Simulation summary

Within r2SCAN, tetragonal Be2SSe (#122) is found to have an enthalpy of formation of -1.07 eV/atom. Within AM05, SrCaLa2Ag2Se6 (Pm) (remark: doubtful: it includes the strain energy of another functional's geometry) is found to have an enthalpy of formation of -1.59 eV/atom. Within r2SCAN, tetragonal Rb2TaBr2I4 (#139) is found to have an enthalpy of formation of -1.34 eV/atom. rhombohedral Ga5N3As2 (#160) was studied in PBEsol, where its enthalpy of formation equals -0.17 eV/atom. tetragonal SnTe3 (#129) (started as P4/nmm) was studied in vdW-DF-cx, where its enthalpy of formation equals -0.13 eV/atom. Within rev-vdW-DF2, monoclinic Sc4S3Te3 (#8) is found to have an enthalpy of formation of -1.56 eV/atom. Within r2SCAN, hexagonal YTlSeTe (#187) is found to have an enthalpy of formation of -1.43 eV/atom. Within r2SCAN, monoclinic IrSbTe (#14) (remark: doubtful: two programs disagree under PBEsol) is found to have an enthalpy of formation of -0.50 eV/atom.